Calculated properties

Task: estimate the PBEsol ΔSCF on r²SCAN+rVV10 geometries result for a C atom (bonded to H, N and C; one of 2 alike) of intact adsorbed pyridine on hydroxyl-covered monoclinic HfO2(001) with a bridging OH density of 7.6 × 10¹⁴ cm⁻² (coverage 0.95 × 10¹⁴ cm⁻²) (remark: not checked against measurements).
Answer: CLS of C 1s relative to C bonded to H, N and C in gaseous pyridine (C5H5N) -0.33 eV

Q: What does ωB97X-D3(BJ) give for the Mo(CH2CHCH2)4 + Si2H6 → MoH(CH2CHCH2)3 + CH2CHCH2SiH2SiH3 TS (ligand exchange, gas phase) (on the singlet potential energy surface)?
A: The interatomic distance R(Si-C) of the incipient bond is 2.13 angstrom and the forming-bond Si-C Mayer BO is 0.58.

Q: What does r²SCAN give for an In atom (neighbours O at 2.01, 2.05, 2.07, 2.25 and 2.44 Å; nearest metal In at 3.06 Å; 2.28 Å from the defect) at an O vacancy (charge +2; the missing O was bonded to 3 In and 1 Ga; nearest metals In at 2.3 Å, In at 2.4 Å, Ga at 2.4 Å, In at 2.5 Å and Ga at 3.7 Å) in amorphous multicomponent oxide with In, Ga and Zn cations in a mole ratio of 3:2:1 (remark: such values missed their lab check, which had only other elements; a learned potential made the glass)?
A: The nuclear quadrupole interaction constant C_Q(¹¹⁵In) is -341 MHz and the EFG tensor asymmetry is 0.62.

Q: What does RPBE give for Ga diffusion along the (10-12)[1-210] symmetric tilt grain boundary in hcp Ru (remark: the same calculation in r2SCAN missed its lab check)?
A: The energy of substitutional Ga above the most favourable Ga configuration there is 0.00 eV, the energy of the Ga_Ru–v_Ru pair above the most favourable Ga configuration there is 1.20 eV and the relative energy of the Ga interstitial or interstitialcy, referenced to the most stable Ga state there is 3.52 eV.

Q: What does HSE give for a substitutional La impurity at the Al site neighboring a substitutional Y impurity at the Al site in corundum (Al2O3) (charge-state-specific ground-state geometry) (remark: not checked against measurements)?
A: The charge-state transition level (0/+) referenced to the VBM is 0.97 eV, the linear pressure coefficient of ε(+1/0) − E_VBM is 3 meV/GPa and the pressure dependence of the (+1/0) level depth below EC, d(EC − ET)/dP is 48 meV/GPa.

Task: estimate the r²SCAN molecular dynamics result for the recoil ejection of GeCl from the surface of initially clean Ge(100)-p(2×2) (asymmetric dimers) with 3.1 HCl/nm² added (single trajectory, recoil energy 6.964 eV, whole GeCl group kicked along the outward surface normal, 3 Ge–Ge bonds to the surface, group's Ge atom 2.03 Å below the topmost atom, 1.28 nm² cell, 0 K).
Answer: PE gain (t = 161.39 fs) 5.20 eV, PE gain (t = 200.99 fs) 5.42 eV and PE gain (t = 247.19 fs) 5.49 eV

Task: estimate the DD-RSH-CAM result for a Pt interstitial defect in cubic ordered Mg0.125Zn0.875Se [F-43m] (chemically ordered alloy) (remark: a lower state may be missing; this method missed its lab check on levels).
Answer: ZPL (e⁻ capture at q = +1) 2.25 eV, dFC (electron capture, initial charge state +1) 0.29 eV, mean phonon energy Eph for capture of an electron by the +1 charge state 26 meV, lower bound to the Huang-Rhys S factor for electron capture at a centre in charge state +1 11.1, classical ΔEb for nonradiative electron capture at charge +1 3.29 eV and Eem (radiative e⁻ capture, initial charge +1) 1.96 eV

Task: estimate the HSE06 ΔSCF on r²SCAN+rVV10 geometries result for a C atom (in C6H18N3Sn; bonded to 3 H and N; one of 6 alike) of the adsorbed product of the step N-H* + Sn(NMe2)4 → N-Sn(NMe2)3* + HNMe2 on NH2-terminated α-cristobalite SiO2(101) (4.9 NH2/nm²) (coverage 0.61 × 10¹⁴ cm⁻²) (remark: not checked against measurements; one of several forms of this termination; the surface is metastable, as it has a lower form; the product may have lower forms).
Answer: C 1s binding energy shift with respect to C bound to 3 H and one N in gas-phase TDMASn -0.80 eV

Q: What does LC-ωPBE-D3(BJ)/SMD//B3LYP-D4 give for Ge-Si bond breaking by H2O in the water-solvated GeH2(SiH3)-SiH3 cluster model of SiGe (no added explicit water, 1 mol L⁻¹ etchant, direct reaction path bypassing any adduct) (remark: this method missed its lab check; the change with temperature is unreliable; ωB97M-V's barriers for Ge and SiGe are far above those from measured etch rates)?
A: The base-10 logarithm of the per-bond Eyring rate (s⁻¹) in neat water at 80 °C is -22.2 and the base-10 logarithm of the per-bond Eyring rate (s⁻¹) in neat water at 160 °C is -16.4.

Q: What does r²SCAN on HSE06 geometries give for a substitutional Ga impurity at the In site neighboring a substitutional N impurity at the O site in bixbyite In2O3 [Ia-3] (0 charge state, spin-1/2, at the In site with 6 O neighbors at an average distance of 2.19 Å, near-C1 symmetry)?
A: The total spin population on the Ga atoms is -0.01 electrons, the total spin population on the In atoms is 0.00 electrons, the total spin population on the N atoms is 0.82 electrons and the total spin population on the O atoms is 0.19 electrons.

Task: estimate the LAK with a full core hole on r²SCAN geometries result for an O atom (neighbours In at 2.10 Å (which has 5 O), In at 2.14 Å (5 O), In at 2.18 Å (5 O); 2.86 Å from the defect) at an O vacancy (charge +2; the missing O was bonded to 4 In; nearest metals In at 2.2 Å, In at 2.4 Å, In at 2.7 Å, In at 2.7 Å and In at 3.3 Å) in amorphous In-Ga oxide (In:Ga = 3:1) (remark: such values missed their lab check; a learned potential made the glass; includes a lasting rearrangement of the glass).
Answer: O K-edge absorption onset shift relative to the same atom without the defect -0.80 eV and E_centroid(with defect) − E_centroid(without defect) for the same atom's O K-edge absorption 0.03 eV

Task: estimate the G₀W₀@r²SCAN + r²SCAN relaxation energies result for a C interstitial defect in sphalerite (ZnS) (remark: a lower state may be missing; an unsure finite-size correction; a charge may not be stable; the host's gap may be too narrow; not converged with the cell's size; not checked against measurements).
Answer: charge-state transition level (2+/3+) referenced to the VBM 0.39 eV

Task: estimate the G₀W₀@r²SCAN + r²SCAN relaxation energies result for a substitutional Se impurity at the O site in rhombohedral BaTiO3 (remark: the host's gap is unsure; not converged with the cell's size; not checked against measurements).
Answer: charge-state transition level (2+/4+) referenced to the VBM 1.16 eV and charge-state transition level (0/2+) referenced to the VBM 1.60 eV

Q: What does rev-vdW-DF2 give for AlCpCl2 adsorbed on Al-terminated D023-ZrAl3(110)?
A: The d(Al_ads–Zr_surf), shortest is 2.81 angstrom, the shortest Al-Al bond length at the adsorbate/surface interface is 2.83 angstrom, the d(Cl_ads–Al_surf), shortest is 2.37 angstrom, the r(Al–C) within the adsorbate is 2.09 angstrom, the d_max(C-C) within the adsorbate is 1.45 angstrom and the longest aluminum-chlorine bond length in the adsorbate is 2.43 angstrom.

Q: What does r²SCAN on HSE06 geometries give for a substitutional Ge impurity at the Zr site neighboring a substitutional Nb impurity at the Zr site in monoclinic ZrO2 [P2_1/c] (charge -2, spin 1/2, about C1 symmetry, nucleus: Zr with 7 O at 2.05 to 2.28 Å, 3.42 Å from the atom with the most spin) (remark: not checked against measurements)?
A: The quadrupole interaction constant eQV_zz/h for zirconium-91 is -22.6 MHz.

Q: What does r²SCAN with semicore states give for an In atom (bonded to 5 O at 2.06 to 2.16 Å) in amorphous InGaO_x (In/Ga = 1/2) (pristine, quenched model 8) (remark: such values missed their lab check, which had only other elements; a learned potential made the glass)?
A: The nuclear quadrupole interaction constant C_Q(¹¹⁵In) is 146 MHz.

Task: estimate the rev-vdW-DF2 result for F atom on Si-terminated IrSi(011) with axes b < a < c and an existing F coverage of 10.2 nm⁻² (surface cell area 1.57 nm²) (remark: the surface itself rearranges; the layer rearranges into a lower form than its reference; an adsorbed state may be short-lived; the layer has a lower arrangement that the search missed; the search may have missed a lower arrangement of the layer; may include a further rebuilding of the surface).
Answer: sum of net atomic Bader charges over the adsorbate -0.82 e, ΔΦ_ads 0.14 eV and maximum harmonic vibrational wavenumber of the adsorbate 666 1/cm

Q: What does r²SCAN+rVV10 give for PtSSe (Se-Pt-S from the top) on ZrS2 halfway between AbC AbC and AbC BcA stacking (site order bottom to top, uppercase = anion, coherently strained layers) (remark: not checked against measurements)?
A: The ΔE relative to AbC AbC stacking is 30.35 meV per unit cell, the interlayer distance between facing atomic planes is 3.088 angstrom and the electrostatic potential jump from the vacuum below to the vacuum above is 709.9 mV.

Task: estimate the HSE06-D3(BJ)//r²SCAN+rVV10 result for the reaction O-H* + O-Hf(C5H5)(NMe2)2* → (O)2Hf(C5H5)(NMe2)* + HNMe2 (later ligand exchange; following O-H* + HfCp(NMe2)3 → O-Hf(C5H5)(NMe2)2* + HNMe2; the grafted Hf is bonded to one O of the surface) on a-Ta2O5 surface with an areal OH density of 4.7 × 10¹⁴ cm⁻² (1.27 nm² supercell) (remark: r2SCAN+rVV10 missed its lab check on barriers; a lower path may exist; one patch of a glass that a learned potential made; the starting surface has a lower form).
Answer: activation energy 0.10 eV, reverse activation barrier Ea,r with respect to the adsorbed products 0.80 eV and largest energy rise from any state to any later state along the reaction coordinate, including product desorption 1.04 eV

Q: What does HSE give for an O atom (bonded to 2 Hf at 2.00 to 2.26 Å and 2 Zr at 2.22 to 2.28 Å; 3.2 Å from the defect's centre; 2.4 Å into the orthorhombic Hf0.5Zr0.5O2 from the interface) at an O vacancy with added F (charge +1; 0.4 Å into the orthorhombic Hf0.5Zr0.5O2 from the interface) in a stack of orthorhombic Hf0.5Zr0.5O2(100) on amorphous SiO2 (remark: one small model of the interface; the alloy is an ordered stand-in)?
A: The ground-state O partial charge from intrinsic atomic orbitals is -0.80 e.

Q: What does r²SCAN molecular dynamics give for one impact of a neutral 5 eV O atom on free monolayer of h-BN (incident along the normal, aimed at a point 0.1 Å from the highest B atom, on a line that passes 0.10 Å from B at the top and 1.38 Å from N at the top, slab at 0 K, depths below the host's highest atom, negative above it) (remark: the total energy wasn't well conserved; one trajectory, not a mean)?
A: The E_kin,slab(t = 112.4 fs) is 2.17 eV.

Task: estimate the r²SCAN result for interstitial H in amorphous In-Ga-Mg oxide (In:Ga:Mg = 1:1:1) (charge +1, as a hydroxyl whose O is bonded to Mg at 2.01 Å, In at 2.13 Å, Mg at 2.22 Å, with the next O 1.79 Å from H) (remark: a learned potential made the glass; this method's wavenumbers just missed their lab check).
Answer: harmonic wavenumber of the O–H stretching mode 3352 1/cm, O–H bond distance 0.984 angstrom and Bader net charge on hydrogen 0.61 e

Q: What does r²SCAN+rVV10 give for β-Si3N4(10-10) with 4.5 NH2 and 4.5 NH per nm², after adsorbing 6.0 HCl per nm² (1.32 nm² cell)?
A: The mean net atomic charge (Bader) before modification, surface N that gains 1 added H neighbors is -1.57 e and the final-state mean Bader charge of surface nitrogen bonded to 1 added H is -1.47 e.

Task: estimate the LAK on r²SCAN geometries result for an O atom (bonded to 1 In, 1 Ga and 1 Zn; 3.74 Å from the defect) at interstitial H (charge +1; as a hydroxyl; nearest metals Zn at 2.6 Å, In at 2.6 Å, In at 2.7 Å, Zn at 2.9 Å and Ga at 3.2 Å) in amorphous InGaZnO4 generated with a cooling rate of 270 K/ps (remark: such values missed their lab check; a learned potential made the glass; includes a lasting rearrangement of the glass).
Answer: electric quadrupole coupling constant C_Q of the O-17 nucleus 4.24 MHz

Task: estimate the HSE result for a substitutional Ca impurity at the Al site in w-AlN (charge +1, spin 1, about Cs symmetry, nucleus: Al with 4 N at 1.85 to 1.91 Å, 1.91 Å from the atom with the most spin, mean of 2 alike) (remark: the isotropic part lacks core polarization).
Answer: ²⁷Al isotropic hyperfine coupling constant -14.0 MHz and axial part b of the aluminum-27 hyperfine interaction (A∥ = A_iso + 2b) 0.41 MHz

Q: What does r²SCAN give for S diffusion along the coincidence interface of Rh(111) with O-terminated α-quartz SiO2(0001) (matched at 13:4 surface cells, rotated by 13.9°, SiO2 strained by -1.5% and -1.5%) (remark: this method missed its lab check; an idealized interface)?
A: The Arrhenius activation energy for diffusion along [-101], including any point-defect formation term is 1.63 eV, the Arrhenius activation energy for diffusion along [1-21], including any point-defect formation term is 1.63 eV, the activation energy in the easiest direction minus the bulk value is -0.55 eV and the lowest grain-boundary diffusion activation energy relative to bulk, including the segregation energy is -2.50 eV.

Task: estimate the r²SCAN result for germanium impurity at the CSL Σ5 (210)[001] symmetric tilt boundary in fcc iridium (solute concentration at the boundary of 1 atom/0.83 nm²) (remark: not checked against measurements; the fracture surfaces are metastable).
Answer: FS segregation energy with the solute in its most stable site on either fracture surface, substitutional site in bulk Ir as zero (negative = bound) -2.69 eV

Q: What does r²SCAN+rVV10//rev-vdW-DF2 give for the reaction H2* → 2 H* on Mo(110) precovered with 12.5 NH per nm² (1.12 nm² cell) (remark: the same calculation in rev-vdW-DF2 missed its lab check on clean surfaces' barriers; the top lies below the separated reactants or products)?
A: The intrinsic activation energy of the surface step, from the adsorbed reactant is -0.05 eV, the transition-state energy relative to the separately adsorbed products is 0.79 eV and the transition-state level on the energy profile, with the gas-phase reactant as zero is -0.17 eV.

Q: What does r²SCAN+rVV10 on rev-vdW-DF2 geometries give for an ordered monolayer of the carboxylic acid C12H24O3 (R-COOH → RCOO* + ½ H2, R = 11-hydroxyundecyl) on clean Pt(111) (4.28 molecules/nm², 2 per cell) (remark: not checked against measurements)?
A: The monolayer formation energy per molecule from the uncoated substrate and the vapor (negative values favorable) is -1.37 eV and the bare-surface work function Φ0 is 5.83 eV.

Q: What does B3LYP-D4/C-PCM give for INT1 for aqueous HF2⁻/NH4⁺-mediated Hf–O cleavage in Hf(OH)3–OHf(OH)3 (HfO2 cluster model) (3 further explicit waters, etchant at 1 mol/L, its parts already together, a path on which the metal first binds the new group; at this point: with the bond whole and a new group other than water on the metal)?
A: The Hf-O bond distance (bond to the leaving group) is 2.188 angstrom, the internuclear separation R(Hf–F) of the new bond is 2.032 angstrom and the ∠(new bond, bond to LG) is 84 °.

Q: What does r²SCAN with semicore states give for an O atom (bonded to 1 In and 3 Zn at 1.90 to 2.58 Å) in amorphous In-Ga-Zn oxide (In:Ga:Zn = 1:1:2) (defect-free, quenched sample 7) (remark: such values missed their lab check; a learned potential made the glass)?
A: The electric quadrupole coupling constant C_Q of the O-17 nucleus is 1.77 MHz.

Q: What does r²SCAN give for an O atom (bonded to 1 Ga and 2 Zn; 3.77 Å from the defect) at an O vacancy holding one H (charge -1; as H on metal; the missing O was bonded to 1 Ga and 3 Zn; nearest metals Ga at 1.6 Å, Zn at 1.8 Å, Zn at 2.1 Å, Zn at 2.7 Å and Ga at 3.2 Å) in amorphous Ga-Zn oxide (Ga:Zn = 1:5) (remark: not checked against measurements; a learned potential made the glass; metals trap two of the electrons, and in HSE06 such forms are almost never as stable as charge +1; without the cell's charged background, about 0.2 eV higher per unit of positive charge; with the core hole its sign may differ)?
A: The O 1s binding energy shift in the initial-state approximation, relative to the O mean in the pristine film is -0.05 eV and the O 1s binding energy shift without final-state effects, relative to the same atom in the absence of the defect is 0.11 eV.